DFT results

Q: What does B2GP-PLYP-D3(BJ)//ωB97X-D3(BJ) give for the gas-phase dissociative electron attachment e⁻ + YEtCl2 → YCl2⁻ + C2H5 (remark: not checked against measurements)?
A: The thermochemical threshold at 0 K is 1.19 eV.

Task: estimate the PBE0-D3(BJ)//ωB97X-D3(BJ) result for the gas-phase ion-pair formation e⁻ + PdH(acac) → PdH⁺ + acac⁻ + e⁻ (acac: acetylacetonato) (remark: not checked against measurements).
Answer: thermochemical threshold at 0 K 8.52 eV

Q: What does r2SCAN-D4//ωB97X-D3(BJ) give for the gas-phase ion-pair formation e⁻ + SeCl(NCO) → Se(NCO)⁺ + Cl⁻ + e⁻ (remark: not checked against measurements)?
A: The thermochemical threshold at 0 K is 7.89 eV.

Task: estimate the B2GP-PLYP-D3(BJ)//ωB97X-D3(BJ) result for the gas-phase dissociative electron attachment e⁻ + Mo(NtBu)(OH) → Mo(NtBu) + OH⁻ (remark: not checked against measurements; a ground state's spin is unsure; spin-contaminated).
Answer: thermochemical threshold at 0 K 3.38 eV